First-principles data

gas-phase dissociative electron attachment e⁻ + ZnEt(SMe) → Zn(SMe)⁻ + C2H5 by r2SCAN-D4//ωB97X-D3(BJ) (remark: not checked against measurements) → 0 K thermochemical threshold energy 1.04 eV
zinc-blende ZnSe (F-43m), Ga on Zn's site, with the pure elements as reservoirs by r2SCAN with HSE06 band edges (remark: not checked against measurements) → ΔHf (EF = E_VBM + Eg/2) 0.38 eV, lowest-formation-energy charge state at midgap 1 e